Calculated properties

Crystal	Symmetry	System	Functional	Remark	Result	observed
trigonal HfS₄Se₂Zr₂	P-3m1	-	LDA (VWN)	-	calculated VBM–CBM gap 0.46 eV	-
monoclinic GaIn₂SbTe₆	Pm	-	rev-vdW-DF2	doubtful: it includes the strain energy of another functional's geometry	formation energy -0.18 eV/atom	-
Pt3Cd2Cu	P-3m1	-	HSE06	-	volume 16.0 A^3/atom	-
rhombohedral CoMg₂Zn₃	R-3m	-	HISS	-	volume 15.0 A^3/atom	-
orthorhombic Be₂CN₄Si	I2₁2₁2₁	-	PET-MAD-S 1.6 (machine-learned potential)	-	volume 7.5 A^3/atom	-
cubic Al₂Li	Fm-3m	-	SOGGA	-	formation energy 0.25 eV/atom	-
pyrite palladium diselenide	-	-	PBEsol	-	minimum optical phonon frequency ω_min at the Γ point (imaginary modes negative) 63.07 cm⁻¹	-
tetragonal As₅BGa₄	I-4m2	in the Ga₄BP₅ lattice	PBEsol	-	minimum optical phonon frequency ω_min at the Γ point (imaginary modes negative) 38.46 cm⁻¹	-
tetragonal CMo₂Si₂Y	P4/mmm	-	HISS	-	calculated VBM–CBM gap 0.00 eV	-
NaTlCaS2	C2/m	-	BEEF-vdW	-	formation energy -1.27 eV/atom	-
trigonal AlIn₅P₆	P3m1	-	GFN1-xTB (tight binding)	-	bulk modulus B 68 GPa	-
AgHgInS3	Cm	-	r2SCAN	-	volume 25.1 A^3/atom	-
rhombohedral CoRuSi₃V	R3m	under an applied pressure of 12 GPa	LDA	-	average DOS within approximately ±0.2 eV of the Fermi level 0.699 states/eV per atom	-
ZrVCu2Ge4	P4mm	-	HSE12	-	average DOS within approximately ±0.2 eV of the Fermi level 0.120 states/eV per atom	-
Cu2ZnSiS4	Pmn21	-	PBEsol	-	calculated VBM–CBM gap 1.36 eV	band gap 2.97 eV (wurtz-stannite, 300 K, indirect)
cubic AsSiV₆	Pm-3	-	r2SCAN	-	volume 12.9 A^3/atom	-
trigonal O₈PbSrV₂	P-3	in the SrGeV₂O₈ lattice	PBEsol	-	minimum optical phonon frequency ω_min at the Γ point (imaginary modes negative) -48.18 cm⁻¹; average high-frequency dielectric constant 4.523; long-wavelength refractive index n∞ averaged over polarisation directions 2.127; signed birefringence (nε − nω) -0.023	-
tetragonal Au₃GeY	P4mm	-	PET-MAD-S 1.6 (machine-learned potential)	without LO-TO splitting	highest-frequency Γ mode without LO–TO splitting 246 cm⁻¹	-
cubic CdMn₃Te₄	P-43m	-	PBEsol	not the ground state	average DOS within approximately ±0.4 eV of the Fermi level 0.519 states/eV per atom; spin polarization ratio near the Fermi energy -76.71 %; Hill shear modulus 11.13 GPa; Young's modulus E in the Hill approximation 30.66 GPa; highest zone-center phonon frequency of the computed cell 190.6 cm⁻¹; maximum spin magnetic moment on a single atom 4.414 μB	-
rhombohedral ordered Ba₀.₅Ca₀.₅Te	R3m	in the BaSrTe₂ lattice	DD-RSH-CAM	-	calculated direct gap Eg,dir 3.193 eV	-
W2P3	P-6m2	-	optPBE-vdW	without LO-TO splitting	highest-frequency Γ mode without LO–TO splitting 522 cm⁻¹	-
trigonal ordered InP₀.₅As₀.₂₅Sb₀.₂₅	P3m1	under an applied pressure of 1 GPa	GFN1-xTB (tight binding)	-	volume 28.2 A^3/atom	-
trigonal AlIn₂N₃	P3m1	-3% biaxial strain in (0001), no Poisson relaxation	r2SCAN	-	average nearest-neighbor distance ⟨dNN⟩ 1.983 Å; minimum first-shell coordination distance d_min of N 1.832 Å; longest N bond length in the first coordination shell 2.153 Å	-
tetragonal OPb₂SnSr	P4/mmm	-	SCAN+rVV10	doubtful	average DOS within approximately ±0.2 eV of the Fermi level 0.183 states/eV per atom	-
orthorhombic CaMg₂Se₃	Immm	-	r2SCAN	-	minimum optical phonon frequency ω_min at the Γ point (imaginary modes negative) 84.96 cm⁻¹; orientation-averaged phonon thermal conductivity at 300 K 2.997 W m⁻¹ K⁻¹; κl,avg (300 K, no isotope scattering) 3.042 W m⁻¹ K⁻¹	-
MgCdGe2As4	I-4	+1% uniaxial strain along [100]	PBE0	-	volume 25.0 A^3/atom	-
rhombohedral BaIr	R-3m	-	LDA	-	volume 34.3 A^3/atom	-
Y2ZnAl3	P63/mmc	-	r2SCAN+D3(BJ)-ATM+SOC	-	volume 19.6 A^3/atom	-
hexagonal Cu₃Pt₂Sr	P6/mmm	-	LDA	doubtful: it includes the strain energy of another functional's geometry	formation energy -0.31 eV/atom	-
triclinic AlBeInS₃Se	P1	-	PBEsol	-	conduction-band effective mass 0.24 m0	-
cubic IK₂O₆Y	Fm-3m	ε_biax = +1% in the (001) plane	r2SCAN+rVV10	-	calculated VBM–CBM gap 2.98 eV	-
rhombohedral CsSbTe₂	R-3m	-	PET-OMAD-S+D3(BJ) (machine-learned potential)	without LO-TO splitting	highest-frequency Γ mode without LO–TO splitting 159 cm⁻¹	-